DFT results

With r2SCAN with spin–orbit coupling, we obtain for LiPbBiCl6 (P-31c) a valence spin splitting of 0.00 meV, a valence spin splitting coefficient α of 0.00 eV Å, a conduction spin splitting of 0.00 meV and a conduction spin splitting coefficient α of 0.00 eV Å.

With r2SCAN with spin–orbit coupling, we obtain for La6 O12 W1 (R-3) a valence spin splitting of 0.00 meV, a valence spin splitting coefficient α of 0.00 eV Å, a conduction spin splitting of 0.00 meV and a conduction spin splitting coefficient α of 0.00 eV Å.

Calculations on C16H28N2O5S (P1) with r2SCAN with spin–orbit coupling yield a valence spin splitting of 1 meV and a conduction spin splitting of 0.00 meV.

Calculations on Br6 Cl1 Nb3 S1 (P3m1) with r2SCAN with spin–orbit coupling yield a valence spin splitting of 3 meV, a conduction spin splitting of 5 meV and a conduction spin splitting coefficient α of 0.06 eV Å.

With r2SCAN with spin–orbit coupling, we obtain for Ag4 I2 O4 Se1 (Pna2_1) a valence spin splitting of 0.00 meV, a conduction spin splitting of 0.00 meV and a conduction spin splitting coefficient α of 0.05 eV Å.

Calculations on Al1 La5 O13 Si2 (Pm) with r2SCAN with spin–orbit coupling yield a valence spin splitting of 0.00 meV and a conduction spin splitting of 0.00 meV.

Calculations on Br4 Cs1 Li1 Pb1 (P2_1/m) with r2SCAN with spin–orbit coupling yield a valence spin splitting of 0.00 meV, a valence spin splitting coefficient α of 0.00 eV Å, a conduction spin splitting of 0.00 meV and a conduction spin splitting coefficient α of 0.00 eV Å.

Calculations on Be1 Cs2 Ge1 Se4 (Fddd) with r2SCAN with spin–orbit coupling yield a valence spin splitting of 0.00 meV, a valence spin splitting coefficient α of 0.00 eV Å, a conduction spin splitting of 0.00 meV and a conduction spin splitting coefficient α of 0.00 eV Å.

Calculations on B14 Na1 Sc1 (Imma) with r2SCAN with spin–orbit coupling yield a valence spin splitting of 0.00 meV, a valence spin splitting coefficient α of 0.00 eV Å, a conduction spin splitting of 0.00 meV and a conduction spin splitting coefficient α of 0.00 eV Å.

Calculations on O6 P4 S1 (P2_1/c) with r2SCAN with spin–orbit coupling yield a valence spin splitting of 0.00 meV, a valence spin splitting coefficient α of 0.00 eV Å, a conduction spin splitting of 0.00 meV and a conduction spin splitting coefficient α of 0.00 eV Å.

Calculations on Ce1 Hg1 O8 V2 (I-4m2) with r2SCAN with spin–orbit coupling yield a valence spin splitting of 98 meV and a conduction spin splitting of 21 meV.

With r2SCAN with spin–orbit coupling, we obtain for GeIrSe (P21) a valence spin splitting of 120 meV and a conduction spin splitting of 150 meV.

Calculations on CsLuNb6Cl18 (P-31c) with r2SCAN with spin–orbit coupling yield a valence spin splitting of 0.00 meV, a valence spin splitting coefficient α of 0.00 eV Å, a conduction spin splitting of 0.00 meV and a conduction spin splitting coefficient α of 0.00 eV Å.

With r2SCAN with spin–orbit coupling, we obtain for Cs2Na2ZrTe4 (C222) a valence spin splitting of 6 meV, a valence spin splitting coefficient α of 0.13 eV Å, a conduction spin splitting of 0.00 meV and a conduction spin splitting coefficient α of 0.09 eV Å.

Calculations on PtH2Br4 (P-1) with r2SCAN with spin–orbit coupling yield a valence spin splitting of 0.00 meV, a valence spin splitting coefficient α of 0.00 eV Å, a conduction spin splitting of 0.00 meV and a conduction spin splitting coefficient α of 0.00 eV Å.

With r2SCAN with spin–orbit coupling, we obtain for Lu1 N7 Si4 Sr1 (P6_3mc) a valence spin splitting of 0.00 meV and a conduction spin splitting of 0.00 meV.